Simulation summary

Crystal	Symmetry	System	Method	Result
Cr2Pd9Sb	P4/mmm, #123	-	revTPSS	density of states within about 0.4 eV of the Fermi level 0.963 states/eV per atom; spin polarisation near the Fermi level 45.24 %; largest spin moment on one atom 3.115 μB
SrGaSi	I41md, #109	Ba_Sr center, substituted fraction x = 1/10	rev-vdW-DF2	density of states within about 0.4 eV of the Fermi level 0.444 states/eV per atom